Formula; Case; Functional; Remark; Result
clean α-Al2O3(0001) slab; "surface Al atom (bonded to 3 O, and to N of the adsorbate; 0.4 Å above the adsorbate-free surface's top heavy atom; Al-O 1.73 to 1.75 Å, Al-adsorbate N 1.94 Å) beside intact adsorbed Ta(NMe2)5, surface concentration Γ = 0.73 nm⁻²"; PBEsol ΔSCF on r2SCAN+rVV10 geometries; "its lab check passed, but had no case like this; partly dissociated, with a bond stretched by over 18%; its calibration, in a metal, may not carry over; at best metastable, as a reacted form is lower"; Al 2p3/2 binding energy (referenced to the vacuum level of the adsorbate-free surface, calibrated to one measured line) 77.54 eV
pristine AlN (10-10) facet; "surface Al atom (bonded to 3 N, and to O of the adsorbate; level with the adsorbate-free surface's top heavy atom; Al-N 1.78 to 1.90 Å, Al-adsorbate O 1.87 Å; one of 2 alike) beside reacted dicobalt hexacarbonyl tert-butylacetylene (rearranged), surface concentration Γ = 0.59 nm⁻²"; PBEsol ΔSCF on r2SCAN+rVV10 geometries; "its lab check passed, but had no case like this; its calibration, in a metal, may not carry over; other products may be lower"; Al 2p3/2 binding energy (referenced to the vacuum level of the adsorbate-free surface, calibrated to one measured line) 77.76 eV
adsorbate-free Al(111); "surface Al atom (bonded to 8 Al, and to C of the adsorbate; 0.2 Å above the adsorbate-free surface's top heavy atom) beside intact adsorbed HCOOH, surface concentration Γ = 0.91 nm⁻²"; r2SCAN ΔSCF on r2SCAN+rVV10 geometries; its lab check passed, but had no case like this; "BE(Al 2p3/2) relative to the Fermi edge with single-line experimental calibration 72.59 eV; Al 2p3/2 CLS relative to the substrate component -0.06 eV; initial-state part of BE(Al 2p3/2) − BE(substrate Al 2p3/2) -0.14 eV; final-state contribution to the Al 2p3/2 core-level shift relative to the substrate peak 0.08 eV"